At the PBE+D3 level, an atomically thin sheet of ordered In0.5Ga0.5S (2L, θ = 0°, S-over-hollow registry) shows a theoretical band gap of 1.45 eV.

At the HSE03 level, ordered Zn0.5Hg0.5S [P3m1] shows a theoretical band gap of 1.30 eV.

According to PBE0@PBE, Cd2MgS2Se2Zn [P3m1] (superlattice with 3/3 periodicity) has a theoretical band gap of 3.04 eV.

According to HSE06 hybrid DFT, ordered Sr0.5Ca0.5H2 [P4/mmm] (superlattice with 1/1 periodicity) has a theoretical band gap of 1.08 eV.

At the DFT-LDA level, Al2AsGaInP2Sb [Pm] (superlattice with 2/2 periodicity) shows a theoretical band gap of 0.23 eV.

According to r²SCAN+rVV10, an atomically thin sheet of Ge2S5SbSc (bilayer, parallel stacking, S over S) has a theoretical band gap of 0.00 eV.

According to PBE+D3(BJ), an atomically thin sheet of Bi2SeTe2 has a theoretical band gap of 0.90 eV.

At the HSEsol level, a sheet of MoS2 (two layers, turned 180°, S over S) shows a theoretical band gap of 2.16 eV.

At the PBE+D3(BJ) level, an atomically thin sheet of S2Zr (double layer, interlayer rotation 180°, S–S eclipsed across the interface) shows a theoretical band gap of 0.95 eV.

According to rev-vdW-DF2, Cl2Pd [R-3m] has a theoretical band gap of 0.00 eV.

At the PBEsol+D3(BJ) level, ideal β-cristobalite O2Si shows a theoretical band gap of 6.71 eV. Measurements on O2Si (phase not stated) find a band gap of 8.8 eV.

At the optB88-vdW level, Ru4Zn2SnGe [P4/mmm] (1 + 1 superlattice) shows a theoretical band gap of 0.00 eV.